First-principles data

GeSi5N8 [I-4], neutral N vacancy (next to 3 Si), 28-atom cell, from the pure elements by r²SCAN (remark: doubtful) -> E_form 5.68 eV
Zn2PI, atomically thin sheet by PBE (remark: doubtful) -> CBM depth below vacuum 2.93 eV
TaNbO5 [#31] by PBEsol -> theoretical energy gap 2.11 eV
ordered MoSe1.5Te0.5 [#8] by PET-OMat-S+D3(BJ) (machine-learned potential) -> K_0 57 GPa
Sc2Ta2GaAs [F222], (110) surface, 6.8 Å film by r²SCAN -> average DOS within approximately ±0.2 eV of the Fermi level 0.649 states/eV per atom
Na5C3N6 [#229] by PBE -> unit-cell parameter a 7.277 Å
HfSnSe4(001) surface [#88], 6.9 Å thick film by PBE -> theoretical energy gap 0.00 eV
ZrFePdSi2(100) surface [#119], 7.7 Å thick film by PBE+rVV10L (remark: doubtful) -> average DOS within approximately ±0.2 eV of the Fermi level 0.865 states/eV per atom